Computed values

diamond-cubic germanium [Fd-3m], vacancy complexed with substitutional Sb, at the measured lattice, charge -2, spin 1/2, about Cs symmetry, nucleus: Ge with 3 Ge at 2.48 to 2.53 Å, with the most spin, mean of 2 alike / r2SCAN on HSE06 geometries (remark: probably depends on the cell's size; the isotropic part lacks core polarization) / isotropic ⁷³Ge hyperfine coupling a -134 MHz / axial ⁷³Ge hyperfine coupling b (A∥ = a + 2b) -6.11 MHz